monoclinic HfO2 (space group P21/c), Nb on Hf's site next to a vacancy of O, on the O site with 3 Hf neighbours at a mean 2.08 Å, net spin 1 μB at charge -2 and 2 μB at charge -3, in a metastable form at charge -2 by DD-r²SCAN + one-dimensional multiphonon theory with HSE06 coupling (remark: a lower electronic state was found; the spin is unsure; such values missed their lab check badly, and real capture can be far faster) -> σn (direct multiphonon, 300 K, q = -2) 1.6e-18 cm²
gallium mononitride, substitutional strontium impurity at the gallium site, total spin moment of 2 μB in the +1 charge state and 1 μB in the 0 charge state by HISS + one-dimensional multiphonon theory with HSE06 coupling (remark: such values missed their lab check badly, and real capture can be far faster) -> hole capture cross-section σp at 300 K via direct multiphonon emission, defect charge q = 0 before capture 6.6e-15 cm²
elemental silicon, substitutional sulfur dopant, total spin moment of 1 μB in the +1 charge state and 0 μB in the 0 charge state by HSE06 + one-dimensional multiphonon theory (remark: from an extrapolated curve; other routes probably dominate; such values missed their lab check badly, and real capture can be far faster) -> σn (direct multiphonon, 300 K, q = +1) 1e-16 cm², σn (direct multiphonon, 150 K, q = +1) 7.4e-17 cm², σn (direct multiphonon, 450 K, q = +1) 1.8e-16 cm², nonradiative electron capture coefficient at 300 K, direct multiphonon emission, for a center initially in charge state +1 2.1e-09 cm³/s, local Arrhenius activation energy of the electron-capture cross-section σn at about 300 K, trap charge +1 before capture 0.03 eV
indium gallium zinc oxide (space group P2/m, no. 10), defect pair of antisite gallium on the zinc sublattice and a missing oxygen atom, with an ordered cation distribution, O site with local environment 3 In + 1 Zn, mean neighbour distance 2.12 Å, net spin moment 1 μB when the charge is +2 and 0 μB when it is +1, in a metastable geometry when it is +1 by r²SCAN + one-dimensional multiphonon theory with HSE06 coupling (remark: one charge is never the lowest (negative U); the pair isn't bound at some charges; one vibration describes it poorly; such values missed their lab check badly, and real capture can be far faster) -> hole capture cross-section σp at 300 K via direct multiphonon emission, defect charge q = +1 before capture 2.4e-20 cm²
4H-carborundum, nitrogen interstitial defect, total spin moment of 0 μB in the +1 charge state and 1 μB in the 0 charge state by HSE06 + one-dimensional multiphonon theory (remark: other routes probably dominate; such values missed their lab check badly, and real capture can be far faster) -> σn (direct multiphonon, 300 K, q = +1) 1.4e-22 cm², σn (direct multiphonon, 150 K, q = +1) 1.3e-22 cm², σn (direct multiphonon, 450 K, q = +1) 3.5e-22 cm², nonradiative electron capture coefficient at 300 K, direct multiphonon emission, for a center initially in charge state +1 2.8e-15 cm³/s, local Arrhenius activation energy of the electron-capture cross-section σn at about 300 K, trap charge +1 before capture 0.03 eV
α-aluminum(III) oxide, rhodium interstitial defect, total spin moment of 1 μB in the +2 charge state and 2 μB in the +1 charge state by r²SCAN + one-dimensional multiphonon theory with HSE06 coupling (remark: the carrier changes its orbital on the way; other routes probably dominate; depends on where the coupling is taken; such values missed their lab check badly, and real capture can be far faster) -> σn (direct multiphonon, 300 K, q = +2) 2.1e-24 cm²
beta-trisilicon tetranitride, substitutional phosphorus impurity at the silicon site, total spin moment of 0 μB in the +1 charge state and 1 μB in the 0 charge state by DD-r²SCAN + one-dimensional multiphonon theory with HSE06 coupling (remark: one charge is never the lowest (negative U); the carrier changes its orbital on the way; from an extrapolated curve; near or past the s-wave limit, so it only shows fast capture; such values missed their lab check badly, and real capture can be far faster) -> σn (direct multiphonon, 300 K, q = +1) 7.1e-13 cm²
beta-gallium sesquioxide (space group C2/m, no. 12), substitutional platinum impurity at the gallium site, Ga sublattice position coordinated by 6 O atoms, mean separation 2.00 Å, total spin magnetization 1 μB (charge state 0), 0 μB (charge state -1) by DD-r²SCAN + one-dimensional multiphonon theory with HSE06 coupling (remark: a lower electronic state was found; such values missed their lab check badly, and real capture can be far faster) -> σn (direct multiphonon, 300 K, q = 0) 1.7e-16 cm²